DFT results

Compound & System & Method & Remark & Result \\
\hline
bare InP(110) facet & reaction Hf(NMe2)4 → Hf(NMe2)3* + NMe2* (dissociative adsorption), in-plane supercell area 1.47 nm² & r²SCAN+rVV10 & the saddle may be that of another motion & Bader charge of the reacting In atom at the transition state 1.14 e; Bader charge of the reacting P atom at the transition state -1.21 e; Bader charge of the reacting Hf atom at the transition state 2.29 e; Bader charge of the reacting N atom at the transition state -1.18 e \\
bare amorphous InGaZnO4 & etch step CH3F(g) → CH3 (on 1 O) + F (on 1 In and 1 Zn) (CH3F breaking its C-F bond), 1.16 nm² cell & r²SCAN+rVV10 & one patch of a glass that a learned potential made & Bader charge of the reacting In atom at the transition state 1.89 e; Bader charge of the reacting O atom at the transition state -1.22 e; Bader charge of the reacting C atom at the transition state 0.18 e; Bader charge of the reacting F atom at the transition state -0.71 e \\
hydroxylated ZnO (wurtzite) (0001), 5.6 bridging OH/nm^2 & reaction O-InMe2* + H2O → O-InMe(OH)* + CH4 (co-reactant's ligand exchange; following O-H* + InMe3 → O-InMe2* + CH4; the grafted In is bonded to one O and one OH of the surface), in-plane supercell area 1.08 nm² & r²SCAN+rVV10 & the polar slab has an unscreened field & Bader charge of the reacting In atom at the transition state 1.60 e; Bader charge of the reacting C atom at the transition state -0.41 e; Bader charge of the reacting O atom at the transition state -1.25 e; Bader charge of the reacting H atom at the transition state 0.42 e \\
clean InN (11$\bar{2}$0) & reaction Si (adatom) + In (top layer) → Si (top layer) + In (adatom) (an adatom's exchange into the top layer), in-plane supercell area 1.40 nm² & r²SCAN+rVV10 & - & Bader charge of the reacting In atom at the transition state 0.70 e; Bader charge of the reacting Si atom at the transition state 2.14 e \\
bare (110) face of molybdenum & reaction InCp → In* + C5H5* (InCp = (cyclopentadienyl)indium), in-plane cell area 1.12 nm² & r²SCAN+rVV10 & - & Bader charge of the reacting In atom at the transition state 0.14 e \\
hydroxylated bixbyite In$_2$O$_3$(111) surface with a bridging OH density of 3.4 nm⁻² & reaction O-InMe2* + H2O → O-InMe(OH)* + CH4 (co-reactant's ligand exchange; following O-H* + InMe3 → O-InMe2* + CH4; the grafted In is bonded to one O and one OH of the surface), in-plane supercell area 1.78 nm² & r²SCAN+rVV10 & - & Bader charge of the reacting In atom at the transition state 1.62 e; Bader charge of the reacting C atom at the transition state -0.46 e; Bader charge of the reacting O atom at the transition state -1.23 e; Bader charge of the reacting H atom at the transition state 0.44 e \\
low-cristobalite SiO$_2$(101) with 4.9 single silanol groups per square nanometre & reaction O-InMe2* + H2O + H2O → O-InMe(OH)* + CH4 + H2O (co-reactant's ligand exchange; following O-H* + InMe3 → O-InMe2* + CH4; the grafted In is bonded to one O and one OH of the surface), in-plane supercell area 1.63 nm² & r²SCAN+rVV10 & - & Bader charge of the reacting In atom at the transition state 1.60 e; Bader charge of the reacting C atom at the transition state -0.50 e \\